r²SCANh gives triclinic Ag16Al15SbSe8S24 (P1) a net magnetization of 0.00 μB per atom.